At the DFT (r2SCAN) level, Zr8Cu (I4/mmm) shows an elastic constant (C11) of 135 GPa, an elastic constant (C12) of 62.4 GPa, an elastic constant (C13) of 81.0 GPa, an elastic constant (C33) of 102 GPa, an elastic constant (C44) of 44.0 GPa and an elastic constant (C66) of 4.0 GPa. According to DFT (r2SCAN), PbBeGeO4 (Cm) has a calculated least direct gap with spin-orbit coupling of 4.07 eV.